Computed values

* the gas-phase dissociation Ge(OH)4⁺ → Ge(OH)3⁺ + OH: ωB97M-V//ωB97X-D3(BJ) (remark: not checked against measurements) dissociation energy at 0 K 1.17 eV